Calculated properties

TaSnS3Se, 2D sheet, strained +2% along both in-plane axes
functional: rSCAN
remark: doubtful
vacuum work function: 5.51 eV

Re2VS4Se2, 2D sheet
functional: GGA-PBEsol
remark: doubtful
vacuum work function: 4.06 eV

NbSSe, 2D sheet
functional: GGA-PBEsol
remark: doubtful
vacuum work function: 5.85 eV

Mo2ReS5Se, 2D sheet, uniaxial strain εxx = +2%, x ∥ shortest lattice vector
functional: GGA-PBE
remark: doubtful
vacuum work function: 4.45 eV